Task: estimate the r²SCAN-D4/SMD//B3LYP-D4 result for the aqueous cleavage of the Si-O bond of SiH2(SiH3)-OH (a cluster model of silicon) by HF with H3O⁺ (associative route in 1 M pre-associated etchant with 3 extra explicit solvent waters) (remark: this method missed its lab check).
Answer: activation free energy at 25 °C (largest rise from the reactants or any earlier minimum) 44.5 kJ/mol and log10 of the reaction rate per bond in 1/s from the Eyring equation at 25 °C with the preassociated etchant complex at 1 M 5.0

Task: estimate the rev-vdW-DF2//r²SCAN+rVV10 result for the reaction Y* + 3 F* + 3 Hhfac(g) → Y vacancy + Y(hfac)3(g) + 3 HF(g) at a top Y atom (originally bonded to 3 O and 3 F) on fluorinated bixbyite Y2O3(111), with 3.1 F per nm² (1.94 nm² cell) (remark: r2SCAN+rVV10 missed its lab check on which materials etch).
Answer: ΔE_overall per atom removed 6.31 eV

Q: What does r2SCAN meta-GGA give for an O atom (bonded to 1 In and 2 Ga; 3.03 Å from the defect) at an O vacancy holding one H (charge -1; as H on metal; the missing O was bonded to 1 In and 2 Ga; nearest metals Ga at 1.6 Å, Ga at 1.8 Å, In at 2.3 Å, Zn at 3.2 Å and Zn at 3.2 Å) in low-density a-InGaZnO4 (ρ = 4.75 g/cm³) (remark: not checked against measurements; a learned potential made the glass; metals trap two of the electrons, and in HSE06 such forms are almost never as stable as charge +1; without the cell's charged background, about 0.2 eV higher per unit of positive charge; with the core hole its sign may differ)?
A: The O 1s binding energy shift in the initial-state approximation, relative to the O mean in the pristine film is 0.56 eV and the O 1s binding energy shift in the initial-state approximation, relative to the same atom without the defect is 0.05 eV.

Q: What does r²SCAN-D4//ωB97X-D3(BJ) give for the gas-phase dissociative ionization e⁻ + SiCl3(NHMe) → SiCl3 + NHMe⁺ (rearranged) + 2 e⁻ (remark: not checked against measurements)?
A: The 0 K thermochemical threshold energy is 10.27 eV.

Task: estimate the DD-r²SCAN result for the (P_{Si}–O_{i}) defect complex in α-quartz silicon(IV) oxide (lowest-energy configuration for each charge state) (remark: the supercell may bias an open shell's anisotropy; not checked against measurements).
Answer: formation energy sensitivity to equibiaxial tensile strain in the (001) plane for the defect with charge 0, ∂E_form/∂ε -11 meV/%, strain derivative of the defect formation energy for uniaxial stress along [100] (tensile strain positive), charge state 0, minimum over defect orientations -6 meV/% and rate of change of the formation energy with uniaxial-stress tensile strain along [100], q = 0, highest value over orientations -2 meV/%

Task: estimate the r²SCAN+rVV10 result for polar orthorhombic (Pca21) ZrO2 with Ca on 3.12% of the cation sites and compensating vacancies on 1.56% of the O sites ((001) film at -2% biaxial strain, one quasi-random Zr31CaO63 cell, uniform polarization reversal through the tetragonal structure).
Answer: anion switching displacement relative to the cations (mean) 0.559 Å and effective charge per anion over the polarisation reversal path -2.05 e

Task: estimate the r²SCAN+rVV10 result for one Ir atom on free-standing monolayer 1H-WSe2 with one W vacancy (remark: not checked against measurements; a trap on the path costs more to leave; from below, a trap on the path costs more to leave; leaving the opening costs more).
Answer: penetration barrier from above, relative to the landing site 0.12 eV and out-of-plane diffusion barrier across the sheet from the bottom side, from the landing site 0.12 eV

Task: estimate the HSE06 ΔSCF on r²SCAN+rVV10 geometries result for a C atom (bonded to 3 H and C) of intact adsorbed BuOH on amorphous Al2O3 with 7.2 OH per nm² (coverage 0.90 per nm²) (remark: one small patch, and a learned potential made the glass; the surface is metastable, as it has a lower form).
Answer: C 1s BE (vs. E_vac of the adsorbate-free surface, one-point calibration to experiment) 290.13 eV

Q: What does HSE06 ΔSCF on r²SCAN geometries give for Au on Sn's site in rutile SnO2 [P42/mnm] (charge +1, atom: Sn with 6 O at 2.05 to 2.09 Å, 3.2 Å from the defect) (remark: such values missed their lab check, which had only other elements)?
A: The change in tin 3d binding energy from its perfect-crystal value is 0.36 eV.

Task: estimate the r2SCAN meta-GGA result for an O atom (bonded to 1 In, 1 Ga and 1 Zn; 2.98 Å from the defect) at interstitial H (charge -1; as a hydroxyl; nearest metals Ga at 2.4 Å, Zn at 2.7 Å, Ga at 2.9 Å, In at 3.1 Å and In at 3.2 Å) in amorphous 1:3:2 indium-gallium-zinc oxide (remark: not checked against measurements; a learned potential made the glass; metals trap two of the electrons, and in HSE06 such forms are almost never as stable as charge +1; includes a lasting rearrangement of the glass; without the cell's charged background, about 0.2 eV higher per unit of positive charge; with the core hole its sign may differ).
Answer: O 1s binding energy shift in the initial-state approximation, relative to the O mean in the pristine film 0.08 eV and O 1s binding energy shift in the initial-state approximation, relative to the same atom without the defect 0.07 eV

Q: What does r²SCAN+rVV10 give for interstitial S inside the layer in free-standing monolayer TiS3?
A: The favored charge state with the Fermi energy at the gap centre is 0.00 e.

Q: What does transition-state theory on r²SCAN+rVV10 give for one HF molecule in PSG with a 1:8 P:Si atomic ratio (modeled as Si32P4O74) (passing through a ring of 7 Si and 7 O at one periodic cell's bottleneck, centred 2.52 Å from the nearest atom of the undisturbed structure, closest contact 1.80 Å between H of the gas and O of the glass) (remark: not checked against measurements; the glass is a bond-switching model; uncertain by an order of magnitude or more; a real film may be far more permeable)?
A: The log₁₀[P/(mol m⁻¹ s⁻¹ Pa⁻¹)] (that cell, dilute gas, 200 °C) is -12.4, the log₁₀[P/(mol m⁻¹ s⁻¹ Pa⁻¹)] (that cell, dilute gas, 400 °C) is -13.1 and the log₁₀[P/(mol m⁻¹ s⁻¹ Pa⁻¹)] (that cell, dilute gas, 900 °C) is -13.8.